Formula; Symmetry; Functional; Result
Ge6Rh7Ti4; No. 229; r2SCAN; "mean Bader charge (Ti) 1.53 e; mean Bader charge (Rh) -0.81 e; mean Bader charge (Ge) -0.08 e"
Ag2In3Mg4; No. 2; r2SCAN; "mean Bader charge (Mg) 1.47 e; mean Bader charge (Ag) -1.28 e; mean Bader charge (In) -1.11 e"
W2Co3Si; P63/mmc; r2SCAN; "mean Bader charge (W) 0.60 e; mean Bader charge (Co) -0.45 e; mean Bader charge (Si) 0.15 e"
Na2O8P2U; No. 147; r2SCAN+U; "mean Bader charge (Na) 0.91 e; mean Bader charge (U) 2.78 e; mean Bader charge (P) 3.87 e; mean Bader charge (O) -1.54 e"
Ge4Ni; No. 123; r2SCAN+rVV10; "mean Bader charge (Ni) -0.23 e; mean Bader charge (Ge) 0.06 e"
C12H12CdN10O2; No. 14; r2SCAN+rVV10; "mean Bader charge (Cd) 1.35 e; mean Bader charge (C) 0.35 e; mean Bader charge (O) -1.27 e; mean Bader charge (N) -0.63 e; mean Bader charge (H) 0.27 e"
C16H11F3N2O3; No. 2; r2SCAN+rVV10; "mean Bader charge (C) 0.31 e; mean Bader charge (H) 0.08 e; mean Bader charge (O) -1.04 e; mean Bader charge (N) -0.35 e; mean Bader charge (F) -0.68 e"
Li2P2Ra; No. 139; r2SCAN; "mean Bader charge (Li) 0.86 e; mean Bader charge (Ra) 1.33 e; mean Bader charge (P) -1.52 e"